Simulation summary

HSE06 hybrid DFT run on diamond cubic silicon, complex of aluminum at a substitutional site and gold at a substitutional site, charge -1, spin 1/2, about Cs symmetry, nucleus: Si with 3 Si at 2.32 to 2.36 Å and 1 Au at 2.36 Å, 4.11 Å from the atom with the most spin finished: spin density integrated over the atom's Voronoi cell = 0.004 electrons, s-orbital spin population in the atom's PAW sphere = -0.003 electrons, atomic p spin population ρp (PAW sphere) = -0.006 electrons, d contribution to the site's PAW-sphere spin magnetisation = 0.005 electrons
ωB97M-V//PBE0-D3(BJ) run on gas-phase reaction Y(NMe2)3 → YH(NMe2)2 + MeN=CH2 (remark: not checked against measurements) finished: enthalpy of reaction at 298 K = 183.2 kJ/mol, ΔGr at 298 K and 1 bar = 133 kJ/mol, ΔGr at 500 K and 1 bar = 96 kJ/mol, ΔGr at 700 K and 1 bar = 60 kJ/mol
DFT (PBEsol) run on wurtzite aluminum nitride, migration of the C_N–v_N pair, path: the lowest for long-range travel within one plane, charge 0 (remark: a rival form or path lies close; not checked against measurements) finished: migration volume (positive if pressure raises the barrier) = 4.7 Å3, slope of migration energy vs. tensile biaxial strain in the (001) plane = -25 meV/%, min. dE_m/dε over orientations (uniaxial stress ∥ [100], tensile ε > 0) = -30 meV/%, maximum strain derivative of the migration barrier over orientations, uniaxial stress along [100] (tensile strain positive) = 28 meV/%
r2SCAN+rVV10 run on polar o-Hf0.5Zr0.5O2 with 6.25% of the cations replaced by Ga and 1.56% of the O sites left vacant as compensation, (111) film with εxx = εyy = -1% in the film plane, one quasirandom Hf15Zr15Ga2O63 supercell, monodomain, index 1 for the long axis, index 3 for the polarization direction relative to fluorite finished: clamped-ion piezoelectric stress constant e33 = 0.58 C/m2, internal-strain term of e33 = -2.23 C/m2, clamped-ion elastic constant C33 = 457 GPa
r2SCAN ΔSCF on r2SCAN+rVV10 geometries run on clean (010) face of orthorhombic NiSi (Pnma, shortest axis b), C atom (bonded to 3 H and C) of intact adsorbed EtSH, adsorbed at an areal density of 0.89/nm² (remark: its lab check passed, but had no case like this; the thin slab distorts; the surface is metastable, as it has a lower form; at best metastable, as a reacted form is lower; the hole is probably overscreened in this small cell) finished: BE(C 1s) relative to the Fermi edge with single-line experimental calibration = 285.17 eV
r2SCAN+rVV10 run on clean RuAl(110), surface Ru atom (bonded to 6 Al and 4 Ru, and to Ga of the adsorbate; level with the adsorbate-free surface's top heavy atom; one of 2 alike) beside reacted GaEt3 (split into C2H5Ga (on Al and Ru) and 2 × C2H5 (on Ru)), adsorbed at an areal density of 1.00/nm² (remark: other products may be lower) finished: d_min(Ru–Al) = 2.56 angstrom, maximum bond distance r_max(Ru–Al) = 2.62 angstrom, smallest bonded Ru–Ru distance = 2.84 angstrom, longest Ru–Ru bond length = 3.21 angstrom, length of the Ru-Ga bond to the adsorbed species = 2.46 angstrom
r2SCAN+rVV10 run on otherwise clean Si(001)-2×1, with one Ga atom as the first atom's partner in its dimer, reaction Cl* + H* → HCl(g) (recombinative desorption) at neighbouring atoms of two dimers in one row (Si-Cl and Si-H), 2.36 nm² cell (remark: this method missed its lab check on barriers) finished: Ea = 2.74 eV, reverse barrier from the adsorbed products = 0.28 eV, overall reaction barrier, maximum energy rise from any state to a subsequent state, including product desorption = 2.88 eV
HSE06 hybrid DFT run on O interstitial near the amorphous Al2O3/amorphous InGa3Zn2O8 interface, 0.9 Å into the amorphous InGa3Zn2O8 from interface 2, bonded to 1 Al + 1 Ga + 1 O at charge +2, bonded to 1 Ga + 1 In + 1 Zn at charge -2 (remark: one site in one model; a metastable level; the glass itself may hold the carrier; this method missed its lab check; includes rebonding) finished: configuration coordinate displacement ΔQ for the +2/+1 transition = 7.6 amu^½ Å
rev-vdW-DF2//r2SCAN+rVV10 run on F-terminated m-HfO2(-111) (18.3 F nm⁻²), reaction Hf* + 4 F* + Zn(C2H5)2(g) → Hf vacancy + HfF3(C2H5)(g) + ZnF(C2H5)(g) at a top Hf atom (originally bonded to already come out onto the surface, 6.3 Å from its site, and has 6 F), 1.31 nm² cell of a rebuilt version of the surface (remark: r2SCAN+rVV10 missed its lab check on which materials etch; the surface has many rebuilt forms, and lower ones may exist; the surface is metastable, as it has a lower form) finished: overall energy of reaction per atom etched = 3.25 eV
PBEsol on r2SCAN geometries run on cubic titanium nitride [Fm-3m, No. 225], Zn impurity, rich limits from the elemental reference phases or the onset of spontaneous vacancy formation, neglecting secondary compound phases (remark: the same calculation in r2SCAN missed its lab check) finished: equilibrium activation energy Q for diffusion via N vacancies in the Ti-rich limit, measured from its lowest-energy site = 3.87 eV, N-rich equilibrium activation enthalpy of diffusion via V_N, with its most stable site as the zero of energy = 11.49 eV
transition-state theory on HSE06-D3(BJ)//r2SCAN+rVV10 with a ωB97M-V cluster correction run on alpha-cristobalite SiO2 (101) surface, single silanol coverage 4.9 /nm², reaction O-MoCl4* + BH3 → O-MoHCl3* + BH2Cl (ligand swap with a co-reactant; following O-H* + MoCl5 → O-MoCl4* + HCl; the grafted Mo is bonded to one O of the surface), surface cell area 1.63 nm² (remark: not checked against measurements; the products lie above the transition state) finished: log10 of the rate constant in s⁻¹ from the adsorbed state at 100 °C = 8.1, log10 of the rate constant in s⁻¹ from the adsorbed state at 200 °C = 9.3, log10 of the rate constant in s⁻¹ from the adsorbed state at 300 °C = 10.1, log10 of the rate constant in s⁻¹ from the adsorbed state at 400 °C = 10.7
r2SCAN ΔSCF run on amorphous In-Ga-Zn-O (In:Ga:Zn = 3:1:2), In atom (with a share of the trapped electrons; neighbours O at 2.15, 2.27, 2.29 and 2.35 Å; nearest metal Zn at 2.70 Å; 1.93 Å from the defect) at an O vacancy (charge 0; the missing O was bonded to 3 In and 1 Zn; nearest metals Zn at 1.6 Å, In at 1.9 Å, In at 2.5 Å, In at 2.9 Å and In at 3.1 Å) (remark: not checked against measurements; a learned potential made the glass; it may ionize in a larger cell) finished: EB(In 3d) − ⟨EB(In 3d, defect-free film)⟩ = -0.52 eV